HSE06@PBE predicts that Al<sub>4</sub>GaInN<sub>6</sub> (#8) (-1% biaxial strain parallel to (010)) has a theoretical minimum direct band gap of 3.598 eV.